First-principles data

| Crystal | Space group | System | Method | Result |
|---|---|---|---|---|
| MgTe | R3m | - | r2SCAN+D4 | lowest optical phonon at the zone centre (negative if imaginary) 31.99 cm⁻¹; mean electronic relative permittivity 4.962; long-wavelength refractive index (mean over directions) 2.228; birefringence (extraordinary less ordinary index) 0.011 |
| BeS | P4/nmm | - | r2SCAN+D3(BJ) | lowest optical phonon at the zone centre (negative if imaginary) 252.8 cm⁻¹; mean lattice thermal conductivity at 300 K 50.73 W/(m K); lattice thermal conductivity across the c axis at 300 K 74.46 W/(m K); lattice thermal conductivity along the c axis at 300 K 3.270 W/(m K); mean lattice thermal conductivity at 300 K with a single isotope of each element 51.95 W/(m K) |
| cubic MgNiCuZn | No. 216 | pressure: 5 GPa | DFT (PBEsol) | lowest optical phonon at the zone centre (negative if imaginary) 153.9 cm⁻¹ |
| tetragonal ordered CdS₀.₆Se₀.₄ | No. 119 | under uniaxial strain of +1% in the [001] direction | r2SCAN meta-GGA | lowest optical phonon at the zone centre (negative if imaginary) 35.94 cm⁻¹ |
| triclinic SbClBr₂ | No. 1 | - | r2SCAN+D3(BJ) | lowest optical phonon at the zone centre (negative if imaginary) 44.28 cm⁻¹ |
| monoclinic Ti₂MoC | No. 12 | using the Ti₂NbC cell parameters | MACE-MPA-0 (machine-learned potential) | lowest optical phonon at the zone centre (negative if imaginary) 89.61 cm⁻¹ |
| rhombohedral La₂Rh | No. 166 | (0001) biaxial strain, ε = -2.4% | DFT (PBEsol) | lowest optical phonon at the zone centre (negative if imaginary) 65.15 cm⁻¹ |
| monoclinic Au₂ZnSiS₂Se₂ | No. 5 | - | r2SCAN meta-GGA | lowest optical phonon at the zone centre (negative if imaginary) 41.29 cm⁻¹ |